First-principles data

hexagonal Ba3SrTa2O9 [P63/mmc]; HSE; net magnetic moment μ: 0.0 μ_B/atom
tetragonal LiMgBN2 [I-4m2]; r²SCAN; r2SCAN Boltzmann-transport lattice thermal conductivity κl along the best-conducting direction at 300 K: 36.85 W m-1 K-1
monoclinic Ag2CdSiTeS3 [Cm]; r²SCAN; r2SCAN Boltzmann-transport lattice thermal conductivity κl along the best-conducting direction at 300 K: 0.67 W m-1 K-1
orthorhombic Hf2ZrGaN [Cmcm], (010) face; r²SCAN; surface formation energy: 2.2 J m-2
rhombohedral RhPd [R-3m]; optB86b-vdW; average volume per atom: 14 A^3/atom
orthorhombic perovskite SrRhO3; r²SCAN; net magnetic moment μ: 0.2 μ_B/atom
cubic Ni6GaSi [Fm-3m]; r²SCAN; volumetric mass density: 8.71 g/cm³; energy relative to the most stable decomposition products: 8 meV per atom; cohesive energy per atom: 4.78 eV per atom; DOS(EF): 0.65 per eV per atom
rhombohedral Ba3Y4O9 [R32]; r2SCAN0; average volume per atom: 17 A^3/atom
huntite-type NdAl3(BO3)4; HSE; ΔHf: -2.9 eV per atom
orthorhombic Sc3HfN4 [Cmmm]; r²SCAN; current spin polarisation (positive for majority spin): 0.00 %; ωp,min over all directions: 5.02 eV; free-carrier plasma frequency along the direction where it is highest: 5.23 eV; ρ × λ: 16.4 10⁻¹⁶ Ω m²; resistivity–mean free path product along the most favorable axis: 16.0 10⁻¹⁶ Ω m²; resistivity–mean free path product along the least favorable axis: 17.3 10⁻¹⁶ Ω m²
orthorhombic MoRh2 [Pnma], (113) face; r²SCAN; electron work function: 4.8 eV
tetragonal Ag2GaAlS4 [I-4], (110) face; r²SCAN; surface formation energy: 0.5 J m-2
monoclinic RhGeS [P21/c], (100) face; r²SCAN; electron work function: 5.2 eV
monoclinic Ba2Mg3H10 [C2/m]; Boltzmann equation in r2SCAN; r2SCAN coherence fraction κC/(κP + κC) at 300 K: 7.87 %; lattice thermal conductivity anisotropy ratio κ_max/κ_min at 300 K (BTE, r2SCAN): 1.87; lattice thermal conductivity along the least conductive direction at 300 K (BTE, r2SCAN): 2.87 W m-1 K-1; average frequency-normalised phonon broadening at 300 K at the r2SCAN level: 2.4 %; mean κ_lat at T = 300 K obtained by solving the phonon Boltzmann equation with r2SCAN force constants: 4.13 W m-1 K-1
orthorhombic Lu3InS6 [Cmc21]; HSE; computed min. direct gap: 3.23 eV
hexagonal DyNiZn [P-62m]; anisotropic Eliashberg theory in r2SCAN; anisotropic Eliashberg Tc (r2SCAN, with any spin-orbit correction): 2.4 K
tetragonal Ba2Mg [I4/mmm]; vdW-DF3-opt2; ΔHf: -0.1 eV per atom
Sr4V4O11 [C2/m]; HSE; computed min. direct gap: 2.53 eV; computed SOC-corrected band gap: 2.34 eV
monoclinic CuMg2InSe4 [Cm]; r2SCAN+rVV10; volumetric mass density: 4.48 g/cm³; energy relative to the most stable decomposition products: 45 meV per atom; cohesive energy per atom: 3.61 eV per atom
hexagonal Nb2Mn3Al [P63/mmc], (0001) face; r²SCAN; surface formation energy: 2.2 J m-2
chalcopyrite CuAlTe2; derived from AMSET without the carriers' screening of phonons (r2SCAN's bands fitted to HSE06's, with spin-orbit coupling), and from the phonons' Boltzmann equation (r2SCAN+rVV10); ZT_max (n-type, T = 600 K, κph scaled from 300 K): 0.38
LaRh3Sb2 [Pnma], element: Sb; r2SCAN, harmonic; r2SCAN wavenumber of the lowest Γ-point optical phonon (negative when imaginary): 28 cm⁻¹; r2SCAN maximum zone-center phonon frequency without the nonanalytic correction: 236 cm⁻¹; lowest phonon frequency at cell-doubling wave vectors from r2SCAN (negative values denote imaginary modes): 16 cm⁻¹; r2SCAN most negative phonon frequency (0 if no imaginary modes): 0 cm⁻¹; maximum phonon wavenumber at the r2SCAN level: 236 cm⁻¹; first moment of the normalized r2SCAN phonon density of states: 125 cm⁻¹
monoclinic Bi5S7 [C2/m]; r2SCAN+rVV10; bulk modulus B0: 44 GPa
cubic GeSi7 [P-43m], (100) face; r²SCAN (remark: may be polar); surface formation energy: 1.4 J m-2
tetragonal BiIn3Te2 [I4/mmm]; r2SCAN+rVV10; bulk modulus B0: 49 GPa
monoclinic SrMg2Ga2N4 [Cm]; r2SCANh; computed band gap: 3.0 eV
orthorhombic Sr2Cu2In [Immm]; r²SCAN; volumetric mass density: 5.43 g/cm³; energy relative to the most stable decomposition products: 51 meV per atom; cohesive energy per atom: 2.97 eV per atom; DOS(EF): 0.50 per eV per atom
rhombohedral Sc3Zr5N8 [R-3m]; r2SCAN, with independent particles; thin-film extinction coefficient (k) at λ = 193 nm: 1.38; index of refraction of the film at 193 nm: 2.59; thickness for OD 3 at 193 nm: 74 nm
tetragonal NaLaSe4 [P4/nbm]; r2SCAN+rVV10; net magnetic moment μ: 0.0 μ_B/atom
monoclinic TlMnF4 [C2/c]; r2SCAN+U (remark: the magnetic order is undecided); net magnetic moment μ: 0.7 μ_B/atom
chalcopyrite ZnSiAs2, temperature: 600, bands: hse06, doping: 20; r2SCAN's bands fitted to HSE06's (with spin-orbit coupling); bandgap of the input band structure (HSE06 with spin-orbit coupling, negative if the bands overlap): 1.68 eV
rhombohedral Bi6IrO12 [R-3]; r²SCAN; volumetric mass density: 9.44 g/cm³; energy relative to the most stable decomposition products: 16 meV per atom; cohesive energy per atom: 4.04 eV per atom